{"compound": "VPt7", "space_group": "Fm-3m", "system": "at 2 GPa", "method": "GGA-PBEsol", "mean density of states in a window of roughly ±0.2 eV centred on EF [states/eV per atom]": 1.398, "spin polarisation of the electronic states near the Fermi level [%]": 27.55, "largest on-site spin moment [μ_B]": 1.212}